DFT results

At the DFT (PBE) level, CeRh2In (space group Fm-3m) shows a formation enthalpy of -0.61 eV atom⁻¹.
According to r2SCAN meta-GGA, YPtP (space group P-6m2) has a formation enthalpy of -1.52 eV atom⁻¹.
At the HSE06 hybrid DFT level, Cs2HfO3 (space group Cmce) shows a formation enthalpy of -2.45 eV atom⁻¹.
According to r2SCAN+rVV10, KHgSbSe3 (space group P21/c) has a formation enthalpy of -0.61 eV atom⁻¹.
According to r2SCAN meta-GGA, NaSbTeO6 (space group Imma) has a formation enthalpy of -1.43 eV atom⁻¹.
At the r2SCAN+rVV10 level, Mn2TeI2 (space group P-3m1) shows a formation enthalpy of -0.69 eV atom⁻¹.
According to r2SCAN meta-GGA, MgRuSi (space group P4/nmm) has a formation enthalpy of -0.51 eV atom⁻¹.
According to r2SCAN meta-GGA, SmCdSn (space group P-62m) has a formation enthalpy of -0.57 eV atom⁻¹.
According to r2SCAN+rVV10, CuPO4 (space group C2/c) has a formation enthalpy of -1.62 eV atom⁻¹.
According to r2SCAN meta-GGA, Pd9B (space group P-31m) has a formation enthalpy of -0.13 eV atom⁻¹.
At the r2SCAN+rVV10 level, LaBSe3 (space group Pna21) shows a formation enthalpy of -1.27 eV atom⁻¹.
According to r2SCAN+rVV10, TlSn2As2 (space group R-3m) has a formation enthalpy of -0.12 eV atom⁻¹.
At the r2SCAN+rVV10 level, K2SnCl6 (potassium hexachlorostannate) (space group R-3) shows a formation enthalpy of -1.79 eV atom⁻¹. Experimentally, K2SnCl6 (Fm-3m) has a formation enthalpy of -1518 kJ/mol (single crystal, 298 K).
According to r2SCAN meta-GGA, Sm2Bi4O9 (space group P21212) has a formation enthalpy of -2.09 eV atom⁻¹.
At the r2SCAN meta-GGA level, L21 Co2ZnGe shows a formation enthalpy of -0.03 eV atom⁻¹.
At the r2SCAN meta-GGA level, Hg4SF6 (space group P42/nmc) shows a formation enthalpy of -1.40 eV atom⁻¹.
At the r2SCAN+rVV10 level, CsTa3SnSb4 (space group P6/mmm) shows a formation enthalpy of -0.30 eV atom⁻¹.
At the r2SCAN meta-GGA level, PtB2S2 (space group P21/c) shows a formation enthalpy of -0.15 eV atom⁻¹.
According to DFT (PBE), ScZrCu4Sn2 (space group P-6m2) has a formation enthalpy of -0.34 eV atom⁻¹.
According to r2SCAN meta-GGA, Zr2HgBiN (space group P-3m1) has a formation enthalpy of -0.92 eV atom⁻¹.
At the r2SCAN meta-GGA level, LaCuBi2 (space group Cmcm) shows a formation enthalpy of -0.44 eV atom⁻¹.
According to r2SCAN meta-GGA, AlAsO4 (aluminum arsenate) (space group I41md) has a formation enthalpy of -2.15 eV atom⁻¹. Experiment gives AlAsO4 (P3121) a formation enthalpy of -1431.1 kJ/mol (298.15 K).
According to r2SCAN+rVV10, Tl3AsS3 (space group R3m) has a formation enthalpy of -0.39 eV atom⁻¹.
According to r2SCAN+rVV10, CaPb(OH)4 (space group P2/m) has a formation enthalpy of -1.56 eV atom⁻¹.
According to r2SCAN meta-GGA, CeRuGe (space group P4/nmm) has a formation enthalpy of -0.72 eV atom⁻¹.
According to r2SCAN meta-GGA, Lu2Ru2Al (space group Immm) has a formation enthalpy of -0.55 eV atom⁻¹.
At the r2SCAN+rVV10 level, monoclinic potassium chlorate shows a formation enthalpy of -0.87 eV atom⁻¹. Experiment gives it a formation enthalpy of -397.73 kJ/mol (298.15 K).
At the r2SCAN meta-GGA level, Y7Sn3C2 (space group I4/mmm) shows a formation enthalpy of -0.82 eV atom⁻¹.
At the r2SCAN meta-GGA level, WMoC2 (space group P-6m2) shows a formation enthalpy of -0.16 eV atom⁻¹.
At the DFT (PBE) level, CsAu5Sn4 (space group P-3m1) shows a formation enthalpy of -0.18 eV atom⁻¹.
According to r2SCAN+rVV10, Na2PbCl4 (space group Pbam) has a formation enthalpy of -1.80 eV atom⁻¹.
At the r2SCAN+rVV10 level, Cs6PdAu2 (space group P-31m) shows a formation enthalpy of -0.06 eV atom⁻¹.